Simulation summary

BrH₃LiN (P2₁, monoclinic) by optB86b-vdW -> calculated minimum vertical gap of the isolated monolayer minus its band gap 0.00 eV, depth of the highest occupied state below the vacuum level in an isolated layer 5.54 eV, vacuum level difference across the freestanding monolayer 0.00 eV, calculated bulk-to-monolayer band-gap widening -0.50 eV, areal magnetization of an isolated monolayer 0 μB per nm²